{"formula": "zirconium vanadium ruthenium silicide (Zr2VRu3Si3)", "sg": "Amm2", "case": "+4.5% uniaxial deformation along [001]", "xc": "PBEsol", "magnetic moment [μ_B/atom]": 0.02}